Computed values

Crystal	Case	Functional	Spontaneous polarisation along c, taken as half the switched charge [μC/cm²]	Mean anion–cation relative displacement [Å]	Effective charge of an anion over its travel [e]
wz-AlN with a cation-site Y concentration of 33.3%	(0001) film at +2% biaxial strain, one quasi-random Al32Y16N48 cell, uniform polarization reversal through the layered hexagonal structure	r2SCAN+rVV10	94.1	0.982	-3.05